First-principles data

Q: What does r²SCAN give for C15 ZrCo<sub>2</sub> in Fd-3m, #227?
A: The DOS within ~0.2 eV of E<sub>F</sub> is 1.209 states/eV per atom, the Drude plasma energy ħω_p averaged over directions is 3.882 eV and the ρ × λ (directional average) is 8.505 10⁻¹⁶ Ω m².

Task: estimate the GGA-PBEsol result for CaLaPd<sub>2</sub>As<sub>2</sub> in P-3m1, #164 (ε = +3.6% along [11-20], all other strain components zero) (remark: without LO-TO splitting).
Answer: ω<sub>max</sub>(Γ) 207 cm⁻¹

Task: estimate the GGA-PBEsol result for K<sub>2</sub>CoF<sub>2</sub>Br<sub>2</sub> in C2/m, #12 (-1% (001) biaxial strain) (remark: doubtful: the cell isn't fully relaxed).
Answer: net magnetization 0.4 μB/atom

Q: What does GGA-PBEsol give for monoclinic Lu4N2TeSSe in Cm?
A: The incompressibility is 74 GPa.

Q: What does r2SCAN+D3(BJ) give for Sr<sub>2</sub>YAgSe<sub>4</sub> in P2/m, #10?
A: The effective mass of electrons is 0.46 mₑ.

Task: estimate the HSE result for CrAu<sub>2</sub>Pd in P4/mmm, #123.
Answer: formation energy per atom -0.2 eV/atom

Task: estimate the r²SCAN result for CsRbTe2 in Pmc21.
Answer: calculated band gap 1.3 eV

Task: estimate the SevenNet-l3i5 (machine-learned potential) result for ordered Hf<sub>0.5</sub>Zr<sub>1.5</sub>N in Amm2, #38.
Answer: lowest zone-center optical phonon frequency (negative if imaginary) 41.19 cm⁻¹

Task: estimate the r2SCAN+D3(BJ) result for Be<sub>2</sub>F<sub>3</sub>I in Cm, #8.
Answer: lowest zone-center optical phonon frequency (negative if imaginary) 48.25 cm⁻¹

Q: What does rVV10 give for TeAsBr in P6<sub>3</sub>mc, #186?
A: The effective mass of electrons is 0.27 mₑ.

Q: What does LC-ωPBE give for Na3RbAg2Bi2 in Pm?
A: The calculated band gap is 4.4 eV.

Q: What does HSE give for ordered Ga<sub>0.8</sub>Al<sub>0.2</sub>P<sub>0.4</sub>As<sub>0.6</sub> in R3m, #160 (under biaxial strain of +3% in the (0001) plane, other dimensions fixed) (remark: without LO-TO splitting)?
A: The ω<sub>max</sub>(Γ) is 396 cm⁻¹.

Q: What does HSE give for CoNi<sub>3</sub>Pt<sub>2</sub> in P3m1, #156?
A: The formation energy per atom is -0.1 eV/atom.

Q: What does MACE-MPA-0+D3(BJ) (machine-learned potential) give for AgBiS<sub>2</sub> in P-4m2, #115 (lattice parameters set to AgInS<sub>2</sub> values) (remark: without LO-TO splitting)?
A: The ω<sub>max</sub>(Γ) is 317 cm⁻¹.

Q: What does DFT-LDA give for WZrS<sub>2</sub>Se<sub>2</sub> in P3m1, #156?
A: The DOS within ~0.2 eV of E<sub>F</sub> is 0.280 states/eV per atom.

Task: estimate the r²SCAN result for Be<sub>3</sub>ZnSeTe<sub>3</sub> in Pm, #6 (remark: without LO-TO splitting).
Answer: ω<sub>max</sub>(Γ) 516 cm⁻¹

Q: What does r²SCAN give for ordered Sn<sub>0.4</sub>Si<sub>0.1</sub>Ge<sub>0.5</sub> in Imm2, #44 (-1% (010) biaxial strain)?
A: The cell length a is 4.194 Å, the length of lattice vector b is 4.276 Å, the lattice parameter c is 29.90 Å, the theoretical density is 5.365 g cm⁻³, the ⟨d<sub>NN</sub>⟩ is 2.551 Å and the minimum distance from Si to its nearest neighbors is 2.464 Å.

Task: estimate the AM05 result for Cu<sub>3</sub>Al in P6<sub>3</sub>/mmc, #194.
Answer: DOS within ~0.2 eV of E<sub>F</sub> 0.311 states/eV per atom

Q: What does HISS give for MgScCuZn in F-43m, #216?
A: The mean atomic volume is 17 A^3/atom.

Task: estimate the GGA-PBEsol result for CuAg3Si2Se6 in P1 (remark: without LO-TO splitting).
Answer: ω<sub>max</sub>(Γ) 440 cm⁻¹

Task: estimate the r²SCAN result for Zr4B2TeSe in P-6m2.
Answer: ρ<sub>ab</sub> (phonon-limited, 300 K) 30.03 μΩ cm, phonon-limited resistivity along the c axis at 300 K 127.5 μΩ cm, EPC constant λ 0.474 and conduction-electron mean free path at 300 K 4.229 nm

Q: What does r²SCAN give for Mo<sub>3</sub>Mn in Cmmm, #65 (remark: without LO-TO splitting)?
A: The ω<sub>max</sub>(Γ) is 263 cm⁻¹.

Task: estimate the PBEsol+SOC result for hexagonal Gd2O3 in P-3m1 (-3.6% biaxial strain in the (10-10) plane).
Answer: net magnetization 2.8 μB/atom

Q: What does GGA-PBEsol give for NaScTi<sub>2</sub>O<sub>6</sub> in R3, #146?
A: The static k value is 34.